DFT results

IrP₂O₇ (P1̄, #2)
functional: r2SCAN
effective electron mass at 13° to the [101] direction: 12 m₀
electron mass 22° off the a-axis: 17 m₀
effective electron mass along a direction 8° from [010]: 22 m₀

VIBr₃ (Pmn2₁, #31)
functional: r2SCAN+U+rVV10
electron m* (∥ b): 4.0 m₀
electron effective mass along a: 4.2 m₀
conduction-band effective mass along c: 6.7 m₀